Calculated properties

Within r2SCAN+rVV10, La$_2$AgInTe$_5$ (space group Cmc2$_1$) is found to have a density ρ of 6.76 g/cc. Within r²SCAN, CaPt$_2$Si$_4$ (space group Pnma) is found to have a spectral reflectance R(λ) at 450 nm of 50 %, a spectral reflectance R(λ) at 550 nm of 49 %, a spectral reflectance R(λ) at 633 nm of 49 % and a spectral reflectance R(λ) at 650 nm of 49 %.